Computed values

Crystal	System	Functional	Remark	Most stable defect charge state at the valence-band edge of 4H-SiC [e]	Defect charge state with the Fermi level at the conduction band edge of 4H-SiC [e]
C on Si's site with added H near the interface of nitrided SiO2 on the polar faces of 4H-SiC	5.8 Å into the 4H-SiC from interface 1, the Si face, (0001), of 4H-SiC against nitrided SiO2	TASK	one site in one model; shallow levels aren't counted	1	-1